Simulation summary

Within r2SCAN+rVV10 with HSE06 band edges, a gold dopant on a boron site in h-boron nitride (at the chemical-potential limit giving the lowest formation energy, Δμ(Au) = 0 eV, Δμ(B) = -1.77 eV (elemental references)) (remark: not converged with the cell's size; not checked against measurements) is found to have a ΔEf(q = +1) with the Fermi energy at the VBM of 7.32 eV, a ΔEf(q = 0) with the Fermi energy at the VBM of 8.35 eV, a ΔEf(q = -1) with the Fermi energy at the VBM of 11.37 eV, a ΔEf(q = -2) with the Fermi energy at the VBM of 15.12 eV and a formation energy (EF = Eg/2) of 8.35 eV.
A lead dopant on a tungsten site in 2H-tungsten diselenide (at the chemical-potential limit giving the lowest formation energy, Δμ(Pb) = -1.33 eV, Δμ(W) = -1.83 eV (elemental references)) was studied in r2SCAN+rVV10 with HSE06 band edges (remark: the defect may not keep this charge in a larger cell; not checked against measurements), where its ΔEf(q = +2) with the Fermi energy at the VBM equals 5.07 eV.
Within r2SCAN with HSE06 band edges, a silicon dopant on a hafnium site in triclinic HfZrO4 (HZO) (P-1) (atomically ordered alloy, growth limit most favourable to defect formation, silicon and hafnium chemical potentials of -7.11 and -9.21 eV, respectively, measured from the elements) (remark: not checked against measurements) is found to have a ΔEf(q = +4) with the Fermi energy at the VBM of -0.16 eV, a ΔEf(q = +3) with the Fermi energy at the VBM of 0.23 eV, a ΔEf(q = +2) with the Fermi energy at the VBM of 0.74 eV, a ΔEf(q = 0) with the Fermi energy at the VBM of 2.69 eV, a ΔEf(q = -1) with the Fermi energy at the VBM of 7.28 eV and a ΔEf(q = -2) with the Fermi energy at the VBM of 12.16 eV.
Magnesium in an interstitial position in monoclinic arsenic triselenide (P2_1/c) (optimal growth conditions for doping, Mg at -2.72 eV on a chemical-potential scale where the pure element is 0) was studied in r2SCAN+rVV10 with HSE06 band edges (remark: not converged with the cell's size; a lower state may be missing; not checked against measurements), where its ΔEf(q = 0) with the Fermi energy at the VBM equals 2.15 eV.